When CHCHCHCO on the (111) surface of copper is calculated with rev-vdW-DF2, the q_Bader(ads) is -0.96 e, the adsorbate-induced work function change, one adsorbate per 0.9 nm² is -0.28 eV and the top harmonic vibrational frequency of the adsorbed species is 3033 cm-1.